| formula | symmetry | system | functional | result |
|---|---|---|---|---|
| hexagonal Fe$_3$Li$_2$SbO$_8$ | P6$_3$mc, no. 186 | Mössbauer signal from 121Sb nuclei | r2SCAN | antimony isomer shift referenced to InSb 7.47 mm/s; Sb quadrupole coupling constant 0.56 mm/s; electric field gradient V$_{zz}$ at Sb -1.28 ×10²¹ V/m²; Sb-site field-gradient asymmetry parameter 0.57 |
| tetragonal Al$_2$BeS$_4$ | I$\bar{4}$, no. 82 | - | r2SCAN | enthalpy of formation -1.24 eV atom⁻¹ |
| tetragonal Pt$_4$PdSr$_2$Si$_3$ | P$\bar{4}$m2, no. 115 | - | r2SCAN | minimum Pt–Si interatomic distance 2.35 Å; minimum Pd–Pt interatomic distance 2.62 Å; minimum Sr–Pt interatomic distance 3.20 Å |
| Ba4RhO6 | I4/mmm | - | r2SCAN | real dielectric function ε$_1$(633 nm) 3.4; imaginary part of the dielectric constant at a wavelength of 633 nm 2.5 |
| tetragonal ordered Hf$_{0.8}$Ti$_{0.2}$Rh | P4/mmm, no. 123 | - | r2SCAN | spectral width of the hyperbolic regime 0.00 eV; ⟨ε$_2$^inter⟩ (800–2500 nm) 25 |
| NaReH2Cl8 | P-1 | - | r²SCAN+rVV10 | electron band mass 4.10 mₑ |
| HoCd2 | P6/mmm | - | r2SCAN | lightness in the CIE L*a*b* color space 75; a* 8; colour coordinate b* 7; CIELAB chroma C* 11 |
| Ba2Cu4Zn5 | C2/m | - | r2SCAN | maximum ρλ over the transport axes 22.5 ×10⁻¹⁶ Ω m² |